Density: theory against experiment

CaMn6SiO12 (I41/acd)
- calculated, r²SCAN+U: 4.59 g/cm³
- lab: 4.65 g/cm³ (neltnerite, X-ray cell)

xifengite (Fe5Si3)
- calculated, DFT (r2SCAN): 6.61 g/cm³
- calculated, DFT (PBEsol): 6.886 g/cm³
- calculated, r²SCAN+rVV10: 6.66 g/cm³
- calculated, DFT (PBE): 6.639 g/cm³
- lab: 6.55 g/cm³ (hexagonal)
- lab: 6.474 g/cm³ (X-ray)
- lab: 6.46 g/cm³ (Mn5Si3 type)

CeO (Fm-3m)
- calculated, DFT (r2SCAN): 8.24 g/cm³
- calculated, DFT (PBE): 8.36 g/cm³
- calculated, DFT (PBEsol): 8.74 g/cm³
- calculated, r²SCAN+U: 7.99 g/cm³
- calculated, r²SCAN+rVV10: 8.36 g/cm³
- lab: 7.9 g/cm³

alpha-Bi2Mo3O12
- calculated, DFT (r2SCAN): 6.21 g/cm³
- calculated, hybrid DFT (HSE06): 6.03 g/cm³
- calculated, r²SCAN+rVV10: 6.37 g/cm³
- lab: 6.14 g/cm³ (α, 298 K, observed density)
- lab: 5.95 g/cm³ (monoclinic, 298 K)
- lab: 6.197 g/cm³ (α, X-ray density)
- lab: 6.07 g/cm³ (288 K)

matlockite-type BaClF (P4/nmm)
- calculated, PBE0: 4.5 g/cm³
- calculated, vdW-DF-cx: 4.67 g/cm³
- calculated, DFT (r2SCAN): 4.53 g/cm³
- calculated, rev-vdW-DF2: 4.6 g/cm³
- calculated, DFT (PBE): 4.426 g/cm³
- calculated, hybrid DFT (HSE06): 4.5 g/cm³
- calculated, r²SCAN0: 4.57 g/cm³
- calculated, DFT (PBEsol): 4.664 g/cm³
- lab: 4.51 g/cm³ (tetragonal, 291 K)

EuSi (Cmcm)
- calculated, DFT (r2SCAN): 5.99 g/cm³
- lab: 5.693 g/cm³ (X-ray)

α-NiS
- calculated, DFT (r2SCAN): 5.37 g/cm³
- calculated, DFT (PBE): 5.634 g/cm³
- calculated, r²SCAN+rVV10: 5.43 g/cm³
- calculated, DFT (PBEsol): 5.912 g/cm³
- lab: 5.5 g/cm³ (NiAs type)

sarabauite (CaSb10O10S6)
- calculated, hybrid DFT (HSE06): 4.76 g/cm³
- calculated, DFT (r2SCAN): 4.81 g/cm³
- lab: 4.99 g/cm³ (sarabauite, calculated from X-ray cell)
- lab: 4.8 g/cm³ (sarabauite, directly measured, natural mineral)

CsFeCl4 (Pnma)
- calculated, r²SCAN+U+rVV10: 2.9 g/cm³
- lab: 2.74 g/cm³ (BaSO4 type, single crystal)

LiBF4 (P3121)
- calculated, DFT (r2SCAN): 2.13 g/cm³
- calculated, DFT (PBE): 1.88 g/cm³
- lab: 1.967 g/cm³

PuVO3 (Pnma)
- calculated, r²SCAN+U: 9.66 g/cm³
- lab: 9.39 g/cm³ (orthorhombic)
- lab: 9.465 g/cm³ (perovskite, from unit-cell volume)

Sm3Ga5O12 (Ia-3d)
- calculated, hybrid DFT (HSE06): 6.86 g/cm³
- calculated, DFT (r2SCAN): 6.86 g/cm³
- lab: 6.857 g/cm³ (garnet, cubic, 293 K, X-ray)